Within ωB97M-V/SMD//B3LYP-D4, the aqueous reaction HOCl + H16OSi10 (SMILES O[SiH]1[SiH]2[SiH2][SiH]3[SiH2][SiH]([SiH2]2)[SiH2][SiH]1[SiH2]3) → HCl + H16O2Si10 (SMILES O[SiH]1O[SiH]2[SiH2][SiH]3[SiH2][SiH]([SiH2]2)[SiH2][SiH]1[SiH2]3) (non-ionized species at 1 mol·L⁻¹ in pure water, solvent not modeled explicitly) (remark: checked against only a few measurements) is found to have a change in Gibbs energy on reaction at 25 °C of -414.4 kJ mol⁻¹ and a change in electronic energy on reaction of -420.7 kJ mol⁻¹.